DFT results

Compound  Space group  System  Theory  Result  experiment
Ni$_3$Ir$_3$Hf$_2$  #47  -  MACE-MPA-0 (machine-learned potential)  formation energy per atom -0.66 eV atom⁻¹  -
Ge$_2$Ga$_2$S$_5$  #164  -1.2% isotropic strain within the (0001) plane  SCAN  average DOS within approximately ±0.2 eV of the Fermi level 0.114 states/eV per atom  -
V2Cu3Ni3  Pmmm  -  PBEsol+DMFT  largest persistent d-electron local moment in the paramagnet 2.057 μ_B; maximum short-time (τ = 0) d-shell moment 2.636 μ_B  -
Pd3C  P6322  -  DFT-PBEsol  formation energy per atom 0.14 eV atom⁻¹  -
ordered AlSe$_{0.2}$S$_{0.8}$  #71  -  DFT-PBEsol  average DOS within approximately ±0.2 eV of the Fermi level 0.420 states/eV per atom  -
CaSiP$_2$O$_8$  #15  [001] axis strained uniaxially by -2.4%  DFT-r2SCAN  average volume per atom 10.8 Å³ per atom  -
cesium nitrite  #152  -  DFT-PBEsol  bulk modulus B$_0$ 17 GPa  -
CrB-type niobium monoboride  -  +3% isotropic strain within the (010) plane  DFT-r2SCAN  calculated E$_g$ 0.00 eV  unstrained NbB (B_f, Cmcm): band gap = 0 eV (a metal, no gap)
Cr$_2$LaSiGeC  #99  -  DFT-HSE06  second-order elastic constant C$_{13}$ 52.63 GPa; second-order elastic constant C$_{33}$ 223.0 GPa; second-order elastic constant C$_{44}$ 82.42 GPa; largest single-site spin moment (m$_{max}$) 2.255 μ_B; Poisson's ratio from the Hill-averaged bulk and shear moduli 0.203; longitudinal sound velocity v$_l$ (polycrystalline) 6.232 km s⁻¹  -
TiCdSeO$_6$  #163  -  PET-MAD-S 1.6 (machine-learned potential)  shear modulus (VRH average) 52.57 GPa; isotropic Young's modulus in the Voigt–Reuss–Hill (VRH) scheme 139.7 GPa; second-order elastic constant C$_{11}$ 288.3 GPa; second-order elastic constant C$_{12}$ 149.4 GPa; second-order elastic constant C$_{13}$ 77.78 GPa; second-order elastic constant C$_{33}$ 146.0 GPa  -
Fe$_3$N$_2$  #139  without spin polarization  DFT-r2SCAN  average DOS within approximately ±0.4 eV of the Fermi level 1.468 states/eV per atom; energy difference E − E(FM start) 735.1 meV per Fe atom  -
CdNaI$_3$  #148  +2% isotropic strain within the (0001) plane  vdW-DF2  calculated E$_g$ 1.58 eV  -
ZrYNO$_2$  #24  P = 12 GPa  DD-PBE0  calculated direct gap E$_g$,dir 4.049 eV  -
krypton  #225  P = 2 GPa  DFT (LDA)  average volume per atom 32.0 Å³ per atom  -
PtIrW$_2$  #47  -  DFT-r2SCAN  formation energy per atom -0.24 eV atom⁻¹  -
HfPt2S2Se4  P3m1  at 1.5 GPa  rev-vdW-DF2  average DOS within approximately ±0.2 eV of the Fermi level 0.116 states/eV per atom  -
Fe4CoIn2  R-3m  -  DFT (LDA)  formation energy per atom 0.13 eV atom⁻¹  -
Zn$_2$Au$_2$Ca$_3$Sb$_4$  #164  (0001) plane strained biaxially by +2.4%, remaining dimensions unchanged  DFT-HSE06  average DOS within approximately ±0.4 eV of the Fermi level 0.068 states/eV per atom  -
PdCu$_2$PtLa$_4$  #25  -  DFT-HSE06  formation energy per atom -0.65 eV atom⁻¹  -
Ba2SnTe3  C2/c  -0.75% biaxial strain in the (001) plane  MACE-MPA-0 (machine-learned potential)  average volume per atom 40.9 Å³ per atom  -
Bi$_3$SbS$_3$  #11  -2% isotropic strain within the (100) plane  DFT-r2SCAN  cell parameter a 9.010 Å; b-axis length 4.077 Å; lattice parameter c 11.76 Å; crystallographic density D$_x$ 6.503 g/cm3; mean nearest-neighbour (NN) spacing 2.712 Å; d$_{min}$(Sb–first shell) 2.942 Å  -
ordered Mg$_{0.5}$Hg$_{0.5}$Te  #31  -  DFT-HSE06  calculated E$_g$ 1.31 eV  -
MoNb$_4$  #166  -  DFT-HSE06  formation energy per atom -0.06 eV atom⁻¹  -
Nb$_4$ZrN$_5$  #12  -  DFT-PBEsol  average volume per atom 10.8 Å³ per atom  -